According to GGA-PBEsol, a neutral interstitial Ar atom in AuSb (space group No. 225) (32 atoms/cell) (remark: doubtful: the cells may differ in a second way, such as a distortion that only some of them made, so their differences needn't come from the stated change) has an electronic density of states near the Fermi level (within about 0.4 eV) of 0.382 states/eV per atom.
At the GGA-PBEsol level, a P dopant on an O site (4-fold site) in BaNb4O6 (space group No. 65) (1-in-18 replacement) shows an electronic density of states near the Fermi level (within about 0.4 eV) of 0.308 states/eV per atom.
According to LAK, a Ta dopant on a Hf site in Hf2Cr3Mn (space group No. 166) (1-in-8 replacement) has an electronic density of states near the Fermi level (within about 0.4 eV) of 0.696 states/eV per atom.
At the r2SCAN+D3(BJ)-ATM level, Ba2WInO6 (space group Fm-3m) shows an electronic density of states near the Fermi level (within about 0.4 eV) of 0.588 states/eV per atom.
According to rev-vdW-DF2, Hf2TaSe4Te2 (space group No. 156) has an electronic density of states near the Fermi level (within about 0.4 eV) of 0.322 states/eV per atom.
At the HSE level, niobium(II) oxide (space group No. 221) shows an electronic density of states near the Fermi level (within about 0.4 eV) of 0.257 states/eV per atom.
At the SG4 level, ordered Mg7In0.5Ga0.5 (space group No. 123) (remark: doubtful) shows an electronic density of states near the Fermi level (within about 0.4 eV) of 0.385 states/eV per atom.
At the BEEF-vdW level, a neutral Te-site vacancy (site 4 of 4) in ZnIn5Te8 (space group No. 5) (28 atoms/cell) shows an electronic density of states near the Fermi level (within about 0.4 eV) of 0.098 states/eV per atom.
According to r2SCAN+SOC, a neutral Au-on-Ta antisite in TaAu4 (space group C2/m) (30-atom cell) has an electronic density of states near the Fermi level (within about 0.4 eV) of 0.469 states/eV per atom.
At the LAK level, Y2VIr3 (space group R-3m) shows an electronic density of states near the Fermi level (within about 0.4 eV) of 0.550 states/eV per atom.
According to r2SCAN+D3(BJ), In substituting for Ti in Ti2SnS6 (space group P-31m) (1 in 6) has an electronic density of states near the Fermi level (within about 0.4 eV) of 0.310 states/eV per atom.
At the HSE level, a neutral Sb-site vacancy (site 2 of 2) in La8Sb5Te (space group No. 82) (28 atoms/cell) shows an electronic density of states near the Fermi level (within about 0.4 eV) of 0.854 states/eV per atom.